Simulation summary

Task: estimate the r²SCAN result for Sc3TiZn4 in P4/mmm.
Answer: plasma frequency 3.25 eV, root mean square (RMS) electron velocity on the Fermi surface 3.50 ×10⁵ m/s, λ × ρ0 17.6 ×10⁻¹⁶ Ω m², lowest free-carrier plasma energy 2.89 eV, largest principal plasma frequency 3.42 eV and ρ0λ along the best axis 16.4 ×10⁻¹⁶ Ω m²

Task: estimate the r²SCAN result for the palladium copper phosphide Pd2Cu2P in Ccc2.
Answer: plasma frequency 3.28 eV, root mean square (RMS) electron velocity on the Fermi surface 3.93 ×10⁵ m/s, λ × ρ0 19.2 ×10⁻¹⁶ Ω m², lowest free-carrier plasma energy 2.25 eV, largest principal plasma frequency 3.72 eV and ρ0λ along the best axis 14.9 ×10⁻¹⁶ Ω m²